* CuAg3La4 (110) surface in P4/mmm, #123, 10.5 Å slab: r²SCAN ⟨d_NN⟩ 3.057 Å, film thickness (nucleus to nucleus) 8.315 Å, minimum interatomic distance 2.921 Å
* Al2RhNb, thin (110)-oriented layer, ~8 Å thick, indexed on the ordered crystal's axes, outermost Al replaced by Co: PBEsol ⟨d_NN⟩ 2.432 Å, vertical distance between the top and bottom atoms 6.144 Å, first-neighbor distance from a substitutional site to the film's host atoms 2.383 Å
* Cu3Au4 (100) surface in I4/mmm, #139, 5.8 Å slab: r²SCAN ⟨d_NN⟩ 2.528 Å, film thickness (nucleus to nucleus) 4.471 Å, minimum interatomic distance 2.416 Å
* Pd2Pt8Rh (001) surface in C2/m, #12, 11.9 Å slab: r²SCAN ⟨d_NN⟩ 2.692 Å, film thickness (nucleus to nucleus) 10.94 Å, minimum interatomic distance 2.612 Å